Within PBEsol, Mn diffusion along the Σ5 (001) twist grain boundary in fcc Cu (remark: the same calculation in r2SCAN missed its lab check; may depend on the cell's width) is found to have a segregation energy from the energetically most favorable site in bulk copper (negative if exothermic) of -0.14 eV. Within RPBE, P hopping along the coincidence-site interface of Cu(111) with Si-terminated cubic 3C-SiC(111) (domain-matched at 13:9 surface unit cells, 13.9° twist, SiC carrying strains of -1.4% and -1.4%) (remark: the same calculation in r2SCAN missed its lab check; an idealized interface) is found to have a segregation energy from the energetically most favorable site in bulk copper (negative if exothermic) of -0.82 eV.